Calculated properties

LDA run on Au3AgIn(11-20) (space group P3m1), 6.9 Å thick film (remark: doubtful: it includes the strain energy of another functional's geometry) finished: surface energy σ = 1.19 J/m2
PBE run on NaNO2 (space group Imm2) finished: computed E_g^dir = 2.563 eV; vs expt.: optical gap 3.14 eV (single crystal, 298 K, approximate, optical absorption edge)